[PBEsol] HfZrCN [R3m], neutral N vacancy, 28-atom cell: N(E) within ~0.4 eV of EF = 0.233 states/eV per atom